## Zn3GaO4 (I-42m, No. 121)
r²SCAN results
ρ(300 K) for 8 nm × 8 nm wire (r2SCAN, SOC-corrected where applicable): 52.1 uOhm cm
Drude relaxation time at 300 K (r2SCAN, with any spin-orbit correction): 16.9 fs
r2SCAN Ziman electron-phonon resistivity at 77 K, SOC-corrected where applicable: 1.64 uOhm cm
ħω_p (r2SCAN, incl. any SOC correction): 3.95 eV
r2SCAN phonon-limited temperature coefficient of resistivity α at 300 K with any correction for spin-orbit coupling: 0.449 % per K
resistivity along the most resistive direction divided by that along the least resistive (r²SCAN, any spin-orbit correction included): 1.05

## InGa2Te3 (C2/m, No. 12)
LDA results
IIR of the most intense line: 121 km/mol per formula unit
volume-normalized sum of all IR mode intensities: 3.64 km/mol per Å³
strongest IR peak intensity normalized to the sum of all IR intensities: 18 %
maximum zone-center phonon frequency without the nonanalytic correction: 262 1/cm

## RbSc3Te4 (P63/mmc, No. 194)
r²SCAN+rVV10 results
formation enthalpy: -1.38 eV/atom

## NaZnAl (Pnma)
PBEsol results
formation enthalpy: 0.03 eV/atom